2H-aluminum nitride, substitutional Li on the Al site, charge +1, spin 3/2, about C3v symmetry, nucleus: Li with 4 N at 2.01 to 2.10 Å, part of the defect, 2.09 Å from the atom with the most spin | HSE06 | d-projected spin magnetization within the atom's PAW sphere 0.001 electrons